First-principles data

formula	space group	method	mean density of states in a window of roughly ±0.4 eV centred on E_F [states/eV per atom]
YHf2N3	#71	r2SCAN	0.239